Simulation summary

Q: What does evGW0@r2SCAN give for C₄H₁₂Br₄FeAs (F4̄3m, No. 216) (under an applied pressure of 3 GPa)?
A: The calculated E_gap is 5.24 eV.

Q: What does rVV10 give for W₆VTaS₁₂Se₄ (Imm2, No. 44)?
A: The calculated E_gap is 0.00 eV.

Task: estimate the r2SCAN+rVV10 result for MoTa₄SSe₉ (R3m, No. 160) (ε_biax = +2.4% in the (0001) plane).
Answer: calculated E_gap 0.00 eV

Task: estimate the PBEsol+DMFT result for Mo2Au (I4/mmm) (on the lattice of Ta2Au).
Answer: calculated E_gap 0.00 eV